DFT results

Within HSE06 on r²SCAN geometries, an H atom (neighbours Zn at 1.75 Å (which has 3 O), Zn at 1.82 Å (3 O); nearest O at 2.48 and 2.60 Å) at interstitial H (charge 0; as H on metal; nearest metals Zn at 1.7 Å, Zn at 1.8 Å, Ga at 3.1 Å, Zn at 3.4 Å and Ga at 3.6 Å) in low-density amorphous InGaZnO4 (5.53 g/cm³) (remark: a learned potential made the glass; the structure isn't a minimum in HSE06; this form is never the stable one in HSE06) is found to have an isotropic ¹H HFCC of 672 MHz, a smallest-magnitude principal value of the ¹H hyperfine tensor of 670 MHz, a principal ¹H hyperfine coupling constant of intermediate magnitude of 670 MHz and a largest-magnitude principal value of the ¹H hyperfine tensor of 675 MHz.

An H atom (neighbours Zn at 1.63 Å (which has 3 O), Zn at 1.70 Å (3 O); nearest O at 2.42 and 2.44 Å) at interstitial H (charge 0; as H on metal; nearest metals Zn at 1.6 Å, Zn at 1.7 Å, Zn at 2.8 Å, In at 2.9 Å and Zn at 3.4 Å) in a-InZnO (In:Zn = 1:3) was studied in LAK on r²SCAN geometries (remark: a learned potential made the glass; the structure isn't a minimum in HSE06; this form is never the stable one in HSE06), where its isotropic ¹H HFCC equals 295 MHz, its smallest-magnitude principal value of the ¹H hyperfine tensor equals 294 MHz, its principal ¹H hyperfine coupling constant of intermediate magnitude equals 294 MHz and its largest-magnitude principal value of the ¹H hyperfine tensor equals 297 MHz.

An H atom (neighbours In at 1.80 Å (which has 4 O), In at 2.35 Å (4 O); nearest O at 2.66 and 2.70 Å) at an O vacancy holding one H (charge 0; as H on metal; the missing O was bonded to 3 In and 1 Ga; nearest metals In at 2.1 Å, In at 2.4 Å, Ga at 2.6 Å, In at 3.0 Å and In at 3.0 Å) in a-In–Ga–Zn–O with cation ratio In:Ga:Zn = 4:1:1 was studied in r2SCAN (remark: not checked against measurements; a learned potential made the glass; this form is never the stable one in HSE06), where its isotropic ¹H HFCC equals 52.3 MHz, its smallest-magnitude principal value of the ¹H hyperfine tensor equals 49.5 MHz, its principal ¹H hyperfine coupling constant of intermediate magnitude equals 50.4 MHz and its largest-magnitude principal value of the ¹H hyperfine tensor equals 57.0 MHz.

An H atom (neighbours Zn at 1.72 Å (which has 3 O); nearest O at 2.41 and 2.43 Å) with the most spin in its sphere at an O vacancy holding two H (charge +1; as two H on metals; the missing O was bonded to 2 Ga and 1 Zn; nearest metals Ga at 1.7 Å, Zn at 1.8 Å, Ga at 2.9 Å, Zn at 3.5 Å and Zn at 3.5 Å) in a-GaZnO (Ga:Zn = 1:5) was studied in LAK on r²SCAN geometries (remark: a learned potential made the glass; this form is never the stable one in HSE06), where its isotropic ¹H HFCC equals 813 MHz, its smallest-magnitude principal value of the ¹H hyperfine tensor equals 812 MHz, its principal ¹H hyperfine coupling constant of intermediate magnitude equals 813 MHz and its largest-magnitude principal value of the ¹H hyperfine tensor equals 815 MHz.

An H atom (nearest O at 0.991 and 1.82 Å; its O has Ga at 1.87 Å (which has 4 O), Ga at 1.96 Å (5 O)) at an O vacancy holding two H (charge +1; as one H on metal and a hydroxyl; the missing O was bonded to 3 Ga; nearest metals Ga at 2.0 Å, Ga at 2.2 Å, Ga at 2.6 Å, Ga at 2.7 Å and Ga at 2.9 Å) in am-Ga2O3 was studied in LAK on r²SCAN geometries (remark: not checked against measurements; a learned potential made the glass; this form is never the stable one in HSE06), where its isotropic ¹H HFCC equals 23.4 MHz, its smallest-magnitude principal value of the ¹H hyperfine tensor equals 20.4 MHz, its principal ¹H hyperfine coupling constant of intermediate magnitude equals 21.3 MHz and its largest-magnitude principal value of the ¹H hyperfine tensor equals 28.4 MHz.

Within LAK on r²SCAN geometries, an H atom (neighbours Ga at 1.74 Å (which has 4 O), Ga at 1.81 Å (4 O); nearest O at 2.44 and 2.44 Å) at an O vacancy holding one H (charge 0; as H on metal; the missing O was bonded to 3 Ga; nearest metals Ga at 1.8 Å, Ga at 2.0 Å, Ga at 2.3 Å, In at 2.9 Å and Zn at 3.1 Å) in a-In–Ga–Zn–O with cation ratio In:Ga:Zn = 1:4:1 (remark: not checked against measurements; a learned potential made the glass; the structure isn't a minimum in HSE06; this form is never the stable one in HSE06) is found to have an isotropic ¹H HFCC of 9.5 MHz, a smallest-magnitude principal value of the ¹H hyperfine tensor of 7.7 MHz, a principal ¹H hyperfine coupling constant of intermediate magnitude of 8.5 MHz and a largest-magnitude principal value of the ¹H hyperfine tensor of 12.3 MHz.

Within LAK on r²SCAN geometries, an H atom (neighbours Zn at 1.62 Å (which has 3 O), Zn at 1.89 Å (3 O), Zn at 2.24 Å (4 O); nearest O at 2.62 and 2.66 Å) at an O vacancy holding one H (charge 0; as H on metal; the missing O was bonded to 1 Ga and 3 Zn; nearest metals Zn at 1.7 Å, Zn at 1.9 Å, Zn at 2.3 Å, Ga at 2.7 Å and Zn at 3.3 Å) in amorphous Ga-Zn oxide (Ga:Zn = 1:2) (remark: not checked against measurements; a learned potential made the glass; this form is never the stable one in HSE06) is found to have an isotropic ¹H HFCC of 22.1 MHz, a smallest-magnitude principal value of the ¹H hyperfine tensor of 20.2 MHz, a principal ¹H hyperfine coupling constant of intermediate magnitude of 20.9 MHz and a largest-magnitude principal value of the ¹H hyperfine tensor of 25.1 MHz.

An H atom (neighbours Ga at 1.58 Å (which has 3 O), Zn at 1.92 Å (3 O); nearest O at 2.53 and 2.62 Å) at an O vacancy holding one H (charge 0; as H on metal; the missing O was bonded to 2 Ga and 1 Zn; nearest metals Ga at 1.9 Å, Ga at 2.0 Å, Zn at 2.1 Å, Ga at 2.6 Å and Zn at 3.1 Å) in amorphous Ga-Zn oxide (Ga:Zn = 2:1) was studied in HSE06 on r²SCAN geometries (remark: not checked against measurements; a learned potential made the glass; this form is never the stable one in HSE06), where its isotropic ¹H HFCC equals 4.9 MHz, its smallest-magnitude principal value of the ¹H hyperfine tensor equals 3.8 MHz, its principal ¹H hyperfine coupling constant of intermediate magnitude equals 4.0 MHz and its largest-magnitude principal value of the ¹H hyperfine tensor equals 6.7 MHz.

An H atom (neighbours Zn at 1.72 Å (which has 4 O), Zn at 1.78 Å (4 O), In at 2.43 Å (5 O); nearest O at 2.49 and 2.52 Å) at interstitial H (charge 0; as H on metal; nearest metals Zn at 1.7 Å, Zn at 1.8 Å, In at 2.4 Å, Zn at 3.2 Å and In at 3.3 Å) in a-InZnO (In:Zn = 1:1) was studied in r2SCAN (remark: a learned potential made the glass; the structure isn't a minimum in HSE06; this form is never the stable one in HSE06), where its isotropic ¹H HFCC equals 463 MHz, its smallest-magnitude principal value of the ¹H hyperfine tensor equals 462 MHz, its principal ¹H hyperfine coupling constant of intermediate magnitude equals 463 MHz and its largest-magnitude principal value of the ¹H hyperfine tensor equals 464 MHz.

An H atom (neighbours Zn at 1.65 Å (which has 3 O), Zn at 1.73 Å (3 O); nearest O at 2.50 and 2.78 Å) at an O vacancy holding one H (charge 0; as H on metal; the missing O was bonded to 1 Ga and 3 Zn; nearest metals Zn at 1.7 Å, Zn at 2.0 Å, Ga at 2.2 Å, Zn at 2.3 Å and Ga at 3.3 Å) in a-GaZnO (Ga:Zn = 1:1) was studied in r2SCAN (remark: not checked against measurements; a learned potential made the glass; this form is never the stable one in HSE06), where its isotropic ¹H HFCC equals 8.8 MHz, its smallest-magnitude principal value of the ¹H hyperfine tensor equals 7.5 MHz, its principal ¹H hyperfine coupling constant of intermediate magnitude equals 8.3 MHz and its largest-magnitude principal value of the ¹H hyperfine tensor equals 10.6 MHz.

An H atom (neighbours Ga at 1.61 Å (which has 3 O), Zn at 1.85 Å (4 O); nearest O at 2.41 and 2.73 Å) at an O vacancy holding one H (charge 0; as H on metal; the missing O was bonded to 2 Ga and 1 Zn; nearest metals Ga at 1.6 Å, Ga at 1.8 Å, Zn at 2.2 Å, Ga at 2.9 Å and Ga at 3.1 Å) in amorphous Ga-Zn oxide (Ga:Zn = 5:1) was studied in HSE06 on r²SCAN geometries (remark: not checked against measurements; a learned potential made the glass; it may ionize in a larger cell; this form is never the stable one in HSE06), where its isotropic ¹H HFCC equals 200 MHz, its smallest-magnitude principal value of the ¹H hyperfine tensor equals 194 MHz, its principal ¹H hyperfine coupling constant of intermediate magnitude equals 197 MHz and its largest-magnitude principal value of the ¹H hyperfine tensor equals 207 MHz.

An H atom (neighbours Ga at 1.68 Å (which has 3 O), In at 2.13 Å (5 O); nearest O at 2.74 and 2.75 Å) at an O vacancy holding one H (charge 0; as H on metal; the missing O was bonded to 2 In, 1 Ga and 1 Zn; nearest metals Ga at 2.0 Å, In at 2.1 Å, In at 2.2 Å, Zn at 2.4 Å and In at 3.4 Å) in a-In–Ga–Zn–O with cation ratio In:Ga:Zn = 5:1:3 was studied in HSE06 on r²SCAN geometries (remark: not checked against measurements; a learned potential made the glass; this form is never the stable one in HSE06), where its isotropic ¹H HFCC equals 78.5 MHz, its smallest-magnitude principal value of the ¹H hyperfine tensor equals 72.3 MHz, its principal ¹H hyperfine coupling constant of intermediate magnitude equals 74.4 MHz and its largest-magnitude principal value of the ¹H hyperfine tensor equals 88.9 MHz.